First-principles data

Q: What does binary-encounter-Bethe (BEB) theory on G0W0 levels//ωB97X-D3(BJ) give for gaseous LaO (name: lanthanum monoxide) (remark: not checked against measurements)?
A: The σ_ion (total, electron impact, 8 eV) is 1.51 Å², the σ_ion (total, electron impact, 10 eV) is 2.45 Å², the σ_ion (total, electron impact, 12 eV) is 3.65 Å², the σ_ion (total, electron impact, 15 eV) is 5.04 Å², the σ_ion (total, electron impact, 20 eV) is 6.49 Å² and the σ_ion (total, electron impact, 30 eV) is 7.97 Å².

Q: What does ωB97M-V/SMD//B3LYP-D4 give for the wet-etch scission of the Si-N bond in the silicon-rich nitride cluster Si(SiH3)3-NHSiH3 by HF2⁻ (3 additional explicit water molecules, 1 M etchant, associative mechanism) (remark: this method missed its lab check; the change with temperature is unreliable; ωB97M-V's Si-N barriers are far below those from measured etch rates)?
A: The ΔG‡ at 80 °C (maximum rise in G from the reactants or any prior minimum) is 54.5 kJ mol⁻¹ and the log10 k (Eyring, per bond, k in s⁻¹, 80 °C, 1 M etchant) is 4.8.

Task: estimate the r2SCAN+rVV10 result for the reaction O-ZrCl(OH)2* + H2O → O-Zr(OH)3* + HCl (co-reactant's ligand exchange; following O-H* + ZrCl4 → O-ZrCl3* + HCl and then O-ZrCl3* + H2O → O-ZrCl2(OH)* + HCl and then O-ZrCl2(OH)* + H2O → O-ZrCl(OH)2* + HCl; the grafted Zr is bonded to one O and one OH of the surface) on α-cristobalite SiO2(101) with 4.9 single silanols per nm² (1.63 nm² cell) (remark: the saddle may be that of another motion).
Answer: zero-point energy correction to the activation barrier from the adsorbed state -0.14 eV and ZPE correction to the TS energy (relative to separated reactants) -0.05 eV

Q: What does RPBE//rev-vdW-DF2 give for the reaction Ru(CH3)Cp(CO)2* → Ru(CH3)Cp(CO)* + CO* on Ru(0001) precovered with 6.3 CH3 per nm² (1.59 nm² surface supercell) (remark: the layer rearranges into a higher form than its reference, and a lower one may exist; the search may have missed a lower arrangement of the layer; any barrier to entering the layer is left out)?
A: The apparent activation energy relative to the gas-phase reactant is 1.96 eV.